DFT results

Task: estimate the PBE+D3(BJ) result for monoclinic ordered WSe1.5S0.5 in #8.
Answer: hole mass (harmonic mean over directions) 0.781 m_e

Q: What does GGA-PBE give for trigonal ordered W0.5Mo0.5N in #156 (+1.5% biaxial strain in the (0001) plane)?
A: The density of states within about 0.4 eV of the Fermi level is 0.394 states/eV per atom and the mean in-plane stress, positive in tension is 8.227 GPa.

Q: What does EAM (force field) give for rhombohedral TaCoAl10 in #148?
A: The volume is 16.3 Å³ per atom.

Q: What does GGA-PBE give for rhombohedral LaScAl2O6 in #155?
A: The electron effective mass is 2.08 electron masses.

Task: estimate the PET-OMat-S (machine-learned potential) result for SnPbGe2 in Cm (remark: without LO-TO splitting).
Answer: highest zone-center phonon 206 cm⁻¹

Task: estimate the r2SCAN meta-GGA result for trigonal Ni2In3 in #164 (at 6 GPa).
Answer: theoretical band gap 0.00 eV

Q: What does DFT-LDA give for SnNbGe2 in P-4m2 (remark: doubtful: it includes the strain energy of another functional's geometry)?
A: The formation energy is 0.58 eV per atom.

Q: What does GGA-PBEsol give for chalcopyrite MgSnAs2?
A: The elastic constant C33 is 68.43 GPa, the elastic constant C44 is 30.56 GPa, the Poisson's ratio (Hill average) is 0.316, the longitudinal speed of sound in a polycrystal is 4.259 km/s, the transverse speed of sound in a polycrystal is 2.207 km/s and the elastic Debye temperature is 243.7 K.

Q: What does GGA-PBEsol give for trigonal AuInS2 in #156 (remark: doubtful)?
A: The mean Fermi velocity is 3.907 10⁵ m/s.

Q: What does PET-MAD-S 1.6 (machine-learned potential) give for Ge3Si in Cm?
A: The formation energy is 0.00 eV per atom.

Task: estimate the r2SCAN meta-GGA result for tetragonal Ba8As4OH2 in #139.
Answer: theoretical smallest direct gap 0.990 eV

Task: estimate the GGA-PBE result for polar orthorhombic HfO2 in #29 (+1% uniaxial strain along [100]).
Answer: lattice constant a 5.320 Å, lattice constant b 5.034 Å, lattice constant c 5.072 Å, density 10.29 g/cm³, mean distance to the nearest neighbour 2.066 Å and shortest distance from O to its first shell of neighbours 2.038 Å
Experimentally, unstrained HfO2 (tetragonal, P42/nmc) has a density of 10.01 g/cm³ (theoretical density).

Q: What does GGA-PBEsol give for orthorhombic Fe5Ni in #65 (+0.5% uniaxial strain along [100])?
A: The longest distance from Ni to its first shell of neighbours is 2.413 Å and the mean transverse strain is -0.209 %.

Task: estimate the DFT-LDA result for an atomically thin sheet of VNbS4 (+2% uniaxial strain along a shortest lattice vector, other dimensions held).
Answer: density of states within about 0.2 eV of the Fermi level 0.931 states/eV per atom and largest spin moment on one atom 0.000 μB

Task: estimate the GGA-PBEsol result for orthorhombic ordered Ge0.5Si0.5O2 in #20 (-0.5% biaxial strain in the (010) plane).
Answer: longest distance from Si to its first shell of neighbours 1.630 Å and strain normal to the (010) plane 0.131 %

Task: estimate the PBEsol+D3(BJ) result for monoclinic Mg2CdSn5O8 in #6 (remark: doubtful: the gap is so narrow that the bands may be crossed or inverted).
Answer: theoretical smallest direct gap 0.963 eV

Task: estimate the GGA-PBE result for tetragonal Pb2HfSnO6 in #123.
Answer: theoretical band gap 2.31 eV

Task: estimate the rev-vdW-DF2 result for orthorhombic Sn2ScTaO6 in #25.
Answer: volume 13.8 Å³ per atom

Q: What does r2SCAN meta-GGA give for tetragonal Hf3Ge2 in #127?
A: The lattice constant a is 7.103 Å, the lattice constant c is 3.698 Å, the density is 12.12 g/cm³ and the mean distance to the nearest neighbour is 2.698 Å.
Experiment gives Hf3Ge2 (P4/mbm) a = 7.06, c = 3.72 Å (U3Si2 type).

Q: What does r2SCAN meta-GGA give for Sn2Si4C5Ge in P3m1 (+2.4% biaxial strain in the (10-10) plane)?
A: The lattice constant c is 17.31 Å, the density is 4.686 g/cm³, the mean distance to the nearest neighbour is 1.998 Å, the shortest distance from C to its first shell of neighbours is 1.884 Å, the longest distance from C to its first shell of neighbours is 2.266 Å and the strain normal to the (10-10) plane is -1.094 %.

Q: What does PET-OMat-S (machine-learned potential) give for cubic IrAs3 in #204?
A: The shear modulus (Hill average) is 74.54 GPa, the Young's modulus (Hill average) is 184.5 GPa, the elastic constant C11 is 224.5 GPa, the elastic constant C12 is 63.44 GPa, the elastic constant C44 is 70.80 GPa and the Poisson's ratio (Hill average) is 0.237.

Q: What does GGA-PBE give for orthorhombic MnTa in #59 (remark: not the ground state)?
A: The volume is 15.7 Å³ per atom.

Q: What does GGA-PBE give for hexagonal CuGa2GeN4 in #187?
A: The density of states within about 0.2 eV of the Fermi level is 0.140 states/eV per atom.

Q: What does DFT-LDA give for orthorhombic Ni3Cu3Sn2 in #25 (+2.4% biaxial strain in the (001) plane, other dimensions held)?
A: The density of states within about 0.2 eV of the Fermi level is 0.509 states/eV per atom, the energy relative to the unstrained cell is 16.27 meV/atom and the mean in-plane stress, positive in tension is 8.213 GPa.